transition-state theory with Eckart tunneling on PBE0-D3(BJ)//ωB97X-D3(BJ) gives the protonolysis reaction Al(CH3)2Cl + HN(CH3)2 → Al(N(CH3)2)(CH3)Cl + CH4 in the gas phase (remark: the same calculation in ωB97M-V missed its lab check on rates) a log10 rate constant (cm3 molecule-1 s-1, 100 °C, high-P limit) of -14.9, a log10 rate constant (cm3 molecule-1 s-1, 200 °C, high-P limit) of -14.8, a log10 rate constant (cm3 molecule-1 s-1, 300 °C, high-P limit) of -14.7 and a log10 rate constant (cm3 molecule-1 s-1, 400 °C, high-P limit) of -14.6. transition-state theory with Eckart tunneling on PW6B95-D3(BJ)//ωB97X-D3(BJ) gives the gas-phase ligand exchange Ir(acac)(cod) + AlI3 → Ir(cod)I + Al(acac)I2 (acac: acetylacetonate, cod: 1,5-cyclooctadiene) (remark: not checked against measurements; overstated, as the saddle lies below the reactants; the pair may be trapped as a complex) a log10 rate constant (cm3 molecule-1 s-1, 100 °C, high-P limit) of -9.8, a log10 rate constant (cm3 molecule-1 s-1, 200 °C, high-P limit) of -9.8, a log10 rate constant (cm3 molecule-1 s-1, 300 °C, high-P limit) of -10.3 and a log10 rate constant (cm3 molecule-1 s-1, 400 °C, high-P limit) of -11.2. transition-state theory with Eckart tunneling on PW6B95-D3(BJ)//ωB97X-D3(BJ) predicts that the gas-phase silylation Sc(Me-amd)Cp2 + Si2H6 → Sc(SiH3)Cp2 + SiH3N(C(CH3)(NCH3))(CH3) (Me-amd: N,N'-dimethylacetamidinate) (remark: not checked against measurements; part of the path wasn't followed, so the barrier may be higher) has a log10 rate constant (cm3 molecule-1 s-1, 100 °C, high-P limit) of -27.3, a log10 rate constant (cm3 molecule-1 s-1, 200 °C, high-P limit) of -25.0, a log10 rate constant (cm3 molecule-1 s-1, 300 °C, high-P limit) of -23.6 and a log10 rate constant (cm3 molecule-1 s-1, 400 °C, high-P limit) of -22.6. transition-state theory with Eckart tunneling on PBE0-D3(BJ)//ωB97X-D3(BJ) gives the gas-phase ligand exchange BBr3 + Al(CH3)2Cl → BBr2Cl + Al(CH3)2Br (remark: not checked against measurements; overstated, as the saddle lies below the reactants) a log10 rate constant (cm3 molecule-1 s-1, 100 °C, high-P limit) of -12.1, a log10 rate constant (cm3 molecule-1 s-1, 200 °C, high-P limit) of -12.7, a log10 rate constant (cm3 molecule-1 s-1, 300 °C, high-P limit) of -13.1 and a log10 rate constant (cm3 molecule-1 s-1, 400 °C, high-P limit) of -13.4. transition-state theory with Eckart tunneling on ωB97M-V//ωB97X-D3(BJ) predicts that the homogeneous gas-phase protolytic reaction between SiCl3F and HCl producing SiCl4 and HF (remark: this method missed its lab check on rates) has a log10 rate constant (cm3 molecule-1 s-1, 100 °C, high-P limit) of -37.6, a log10 rate constant (cm3 molecule-1 s-1, 200 °C, high-P limit) of -32.4, a log10 rate constant (cm3 molecule-1 s-1, 300 °C, high-P limit) of -29.0 and a log10 rate constant (cm3 molecule-1 s-1, 400 °C, high-P limit) of -26.6. transition-state theory with Eckart tunneling on CCSD(T)//ωB97X-D3(BJ) predicts that the homogeneous gas-phase protolytic reaction between SiH2Br2 and H2 producing SiH3Br and HBr (remark: the same calculation in ωB97M-V missed its lab check on rates; its basis overbinds saddles with such heavy atoms, so the barrier is probably too low) has a log10 rate constant (cm3 molecule-1 s-1, 100 °C, high-P limit) of -42.3, a log10 rate constant (cm3 molecule-1 s-1, 200 °C, high-P limit) of -35.9, a log10 rate constant (cm3 molecule-1 s-1, 300 °C, high-P limit) of -31.6 and a log10 rate constant (cm3 molecule-1 s-1, 400 °C, high-P limit) of -28.6. transition-state theory with Eckart tunneling on PBE0-D3(BJ)//ωB97X-D3(BJ) predicts that the gas-phase ligand exchange Al(CH3CH(CH3)O)(CH3)2 + GeH4 → AlH(CH3CH(CH3)O)(CH3) + GeH3CH3 (remark: not checked against measurements) has a log10 rate constant (cm3 molecule-1 s-1, 100 °C, high-P limit) of -31.6, a log10 rate constant (cm3 molecule-1 s-1, 200 °C, high-P limit) of -28.1, a log10 rate constant (cm3 molecule-1 s-1, 300 °C, high-P limit) of -25.7 and a log10 rate constant (cm3 molecule-1 s-1, 400 °C, high-P limit) of -24.0. transition-state theory with Eckart tunneling on CCSD(T)//ωB97X-D3(BJ) gives the protonolysis reaction Ga(CH3)3 + HN(CH3)2 → Ga(N(CH3)2)(CH3)2 + CH4 in the gas phase (remark: the same calculation in ωB97M-V missed its lab check on rates; its basis overbinds saddles with such heavy atoms, so the barrier is probably too low) a log10 rate constant (cm3 molecule-1 s-1, 100 °C, high-P limit) of -21.6, a log10 rate constant (cm3 molecule-1 s-1, 200 °C, high-P limit) of -20.2, a log10 rate constant (cm3 molecule-1 s-1, 300 °C, high-P limit) of -19.2 and a log10 rate constant (cm3 molecule-1 s-1, 400 °C, high-P limit) of -18.5. transition-state theory with Eckart tunneling on PW6B95-D3(BJ)//ωB97X-D3(BJ) gives the gas-phase abstraction Ta(CH3O)5 + H → Ta(CH3O)4(HCHO) + H2 (remark: not checked against measurements) a log10 rate constant (cm3 molecule-1 s-1, 100 °C, high-P limit) of -12.8, a log10 rate constant (cm3 molecule-1 s-1, 200 °C, high-P limit) of -12.4, a log10 rate constant (cm3 molecule-1 s-1, 300 °C, high-P limit) of -12.1 and a log10 rate constant (cm3 molecule-1 s-1, 400 °C, high-P limit) of -11.9. transition-state theory with Eckart tunneling on PW6B95-D3(BJ)//ωB97X-D3(BJ) gives the gas-phase ligand exchange Rh(acac)(cod) + AlCl3 → Rh(cod)Cl + Al(acac)Cl2 (acac: acetylacetonate, cod: 1,5-cyclooctadiene) (remark: not checked against measurements; a lower saddle may exist; a far lower saddle may exist; overstated, as the saddle lies below the reactants) a log10 rate constant (cm3 molecule-1 s-1, 100 °C, high-P limit) of -10.0, a log10 rate constant (cm3 molecule-1 s-1, 200 °C, high-P limit) of -11.1, a log10 rate constant (cm3 molecule-1 s-1, 300 °C, high-P limit) of -11.8 and a log10 rate constant (cm3 molecule-1 s-1, 400 °C, high-P limit) of -12.4. transition-state theory with Eckart tunneling on r²SCAN-D4//ωB97X-D3(BJ) gives the gas-phase ligand exchange MoO2(acac)2 + SiH2I2 → MoO2(acac)I + SiH2IOC(CH3)(CHC(CH3)(O)) (acac: acetylacetonate) (remark: not checked against measurements; a far lower saddle may exist) a log10 rate constant (cm3 molecule-1 s-1, 100 °C, high-P limit) of -21.6, a log10 rate constant (cm3 molecule-1 s-1, 200 °C, high-P limit) of -20.6, a log10 rate constant (cm3 molecule-1 s-1, 300 °C, high-P limit) of -19.9 and a log10 rate constant (cm3 molecule-1 s-1, 400 °C, high-P limit) of -19.4. transition-state theory with Eckart tunneling on CCSD(T)//ωB97X-D3(BJ) gives the gas-phase abstraction reaction of TiF4 with GeH3 to give TiF3 and GeH3F (remark: not checked against measurements; its basis overbinds saddles with such heavy atoms, so the barrier is probably too low) a log10 rate constant (cm3 molecule-1 s-1, 100 °C, high-P limit) of -20.6, a log10 rate constant (cm3 molecule-1 s-1, 200 °C, high-P limit) of -18.9, a log10 rate constant (cm3 molecule-1 s-1, 300 °C, high-P limit) of -17.8 and a log10 rate constant (cm3 molecule-1 s-1, 400 °C, high-P limit) of -17.0. transition-state theory with Eckart tunneling on PBE0-D3(BJ)//ωB97X-D3(BJ) predicts that the gas-phase abstraction Ni(Me-amd)2 + OH → Ni(CH3NC(CH2)NCH3)(Me-amd) + H2O (Me-amd: N,N'-dimethylacetamidinate) (remark: not checked against measurements; overstated, as the saddle lies below the reactants) has a log10 rate constant (cm3 molecule-1 s-1, 100 °C, high-P limit) of -9.3, a log10 rate constant (cm3 molecule-1 s-1, 200 °C, high-P limit) of -9.2, a log10 rate constant (cm3 molecule-1 s-1, 300 °C, high-P limit) of -9.2 and a log10 rate constant (cm3 molecule-1 s-1, 400 °C, high-P limit) of -9.4. transition-state theory with Eckart tunneling on r²SCAN-D4//ωB97X-D3(BJ) gives the gas-phase silylation Co(EtCp)2 + SiH4 → Co(EtCp)(SiH3) + EtCpH (EtCpH: 1-ethylcyclopentadiene) (remark: not checked against measurements; part of the path wasn't followed, so the barrier may be higher; needs a change of spin, so may be far slower) a log10 k∞ (cm³ molec⁻¹ s⁻¹, doublet PES, T = 100 °C) of -30.6, a log10 k∞ (cm³ molec⁻¹ s⁻¹, doublet PES, T = 200 °C) of -25.4, a log10 k∞ (cm³ molec⁻¹ s⁻¹, doublet PES, T = 300 °C) of -22.9 and a log10 k∞ (cm³ molec⁻¹ s⁻¹, doublet PES, T = 400 °C) of -21.5. transition-state theory with Eckart tunneling on PW6B95-D3(BJ)//ωB97X-D3(BJ) predicts that the vapor-phase ligand metathesis of CuI with SiCl4 giving CuCl and SiCl3I (remark: not checked against measurements) has a log10 rate constant (cm3 molecule-1 s-1, 100 °C, high-P limit) of -20.1, a log10 rate constant (cm3 molecule-1 s-1, 200 °C, high-P limit) of -18.8, a log10 rate constant (cm3 molecule-1 s-1, 300 °C, high-P limit) of -17.8 and a log10 rate constant (cm3 molecule-1 s-1, 400 °C, high-P limit) of -17.2. transition-state theory with Eckart tunneling on PBE0-D3(BJ)//ωB97X-D3(BJ) gives the vapor-phase oxidative addition (OA) step Rh(CH2CHCH2)(CO)2 + H2S → RhH(CH2CHCH2)(SH)(CO)2 (remark: the same calculation in ωB97M-V missed its lab check on rates; may be far slower at low pressure) a log10 rate constant (cm3 molecule-1 s-1, 100 °C, high-P limit) of -22.0, a log10 rate constant (cm3 molecule-1 s-1, 200 °C, high-P limit) of -20.2, a log10 rate constant (cm3 molecule-1 s-1, 300 °C, high-P limit) of -19.0 and a log10 rate constant (cm3 molecule-1 s-1, 400 °C, high-P limit) of -18.2. transition-state theory with Eckart tunneling on r²SCAN-D4//ωB97X-D3(BJ) predicts that the homogeneous gas-phase protolytic reaction between Zr(OH)2Cl2 and H2O producing Zr(OH)3Cl and HCl (remark: the same calculation in ωB97M-V missed its lab check on rates) has a log10 rate constant (cm3 molecule-1 s-1, 100 °C, high-P limit) of -15.3, a log10 rate constant (cm3 molecule-1 s-1, 200 °C, high-P limit) of -14.8, a log10 rate constant (cm3 molecule-1 s-1, 300 °C, high-P limit) of -14.5 and a log10 rate constant (cm3 molecule-1 s-1, 400 °C, high-P limit) of -14.2. transition-state theory with Eckart tunneling on ωB97M-V//ωB97X-D3(BJ) (ωB97X-V for some structures) predicts that the gas-phase oxidative addition Ru(cymene) + HF → RuH(cymene)F (cymene: p-cymene) (remark: this method missed its lab check on rates; needs a change of spin, so may be far slower; may be far slower at low pressure) has a log10 of the high-pressure-limit rate constant (cm³ molecule⁻¹ s⁻¹) for the triplet pathway at 100 °C of -16.5, a log10 of the high-pressure-limit rate constant (cm³ molecule⁻¹ s⁻¹) for the triplet pathway at 200 °C of -15.7, a log10 of the high-pressure-limit rate constant (cm³ molecule⁻¹ s⁻¹) for the triplet pathway at 300 °C of -15.1 and a log10 of the high-pressure-limit rate constant (cm³ molecule⁻¹ s⁻¹) for the triplet pathway at 400 °C of -14.7.